Computed values

With HSE06 hybrid DFT, we obtain for a two-dimensional crystal of As2Sb2STe5 a CBM depth below vacuum of 4.0 eV.
Calculations on AlTa2Nb4 in C2/m with r2SCAN meta-GGA yield a theoretical density of 10.17 g/cm^3, an average distance from each atom to its closest neighbor of 2.805 angstrom, a unit-cell parameter a of 10.22 angstrom, a unit-cell parameter b of 3.431 angstrom, a cell length c of 7.225 angstrom and a β angle of the conventional unit cell of 101.3 degrees.
Calculations on chalcopyrite zinc silicon arsenide (-3.6% (110) biaxial strain) with PET-OMat-S+D3(BJ) (machine-learned potential) yield an atomic volume of 20 Å³/atom.
Calculations on rhombohedral RaTiF6 in R-3m with HSE06 hybrid DFT yield a calculated minimum vertical band gap of 6.814 eV.
Calculations on Mo2Se3Te in P3m1 with r²SCAN+rVV10 yield an enthalpy of formation of -0.6 eV/atom.
With r²SCANh, we obtain for B4P3As in P3m1 (+3.6% shear strain between [11-20] and [1-100]) a calculated band gap Eg of 1.1 eV.
With HSE06 hybrid DFT, we obtain for Co3Zn2B2 in Cmmm (remark: doubtful: the cell isn't fully relaxed) an enthalpy of formation of -0.1 eV/atom.
Calculations on triclinic CsSe3 in P-1 (+0.8% uniaxial deformation along [001]) with DFT (PBEsol) yield an atomic volume of 34 Å³/atom.